We ran r2SCAN on TlZnInCl6 (space group P312) (remark: without LO-TO splitting) and found that its highest zone-center phonon is 277 cm⁻¹. We ran PET-OMat-S (machine-learned potential) on WC-type zirconium monotelluride (+2.4% biaxial strain in (10-10), no Poisson relaxation) (remark: without LO-TO splitting) and found that its highest zone-center phonon is 188 cm⁻¹. We ran SevenNet-l3i5 (machine-learned potential) on Ti3NbMoGe3 (space group P4mm) (remark: doubtful: it relaxed to a cell whose proportions differ from the given one's by over 8%; without LO-TO splitting) and found that its highest zone-center phonon is 261 cm⁻¹. We ran HSE06 on InSn3C3N (space group Pm) (remark: without LO-TO splitting) and found that its highest zone-center phonon is 679 cm⁻¹. We ran PET-OMat-S (machine-learned potential) on TiNi5 (space group Cmmm) (remark: without LO-TO splitting) and found that its highest zone-center phonon is 273 cm⁻¹. When CdCN2 (space group I-42d) is calculated with PBEsol (remark: without LO-TO splitting), the highest zone-center phonon is 2061 cm⁻¹. When MgHfAg4 (space group Cmmm) (P = 3 GPa) is calculated with SevenNet-l3i5 (machine-learned potential) (remark: without LO-TO splitting), the highest zone-center phonon is 230 cm⁻¹. We ran PBEsol on ordered Mg0.5Hg0.5S0.75Se0.25 (space group R3m) (remark: without LO-TO splitting) and found that its highest zone-center phonon is 353 cm⁻¹. When nickel trialuminide (NiAl3) (space group C2/m) is calculated with vdW-DF2 (remark: doubtful: it relaxed to a cell whose proportions differ from the given one's by over 8%; without LO-TO splitting), the highest zone-center phonon is 383 cm⁻¹. We ran rev-vdW-DF2 on WTe3Se8 (space group R-3m) (P = 4 GPa) (remark: without LO-TO splitting) and found that its highest zone-center phonon is 215 cm⁻¹. When ScZrNi2 (space group Fm-3m) is calculated with PBEsol (remark: without LO-TO splitting), the highest zone-center phonon is 241 cm⁻¹. When Nb2SnSe6 (space group P-3m1) is calculated with rVV10 (remark: without LO-TO splitting), the highest zone-center phonon is 268 cm⁻¹.